r2SCAN+rVV10 run on monoclinic Cl5 Na2 Pd1 in C2/m finished: formation energy from the elements = -1.38 eV/atom
r2SCAN+rVV10 run on monoclinic bismuth monobromide in C2/m finished: density = 6.90 g/cm^3, formation energy with respect to competing phases = 17 meV atom⁻¹, E_coh per atom = 2.54 eV/atom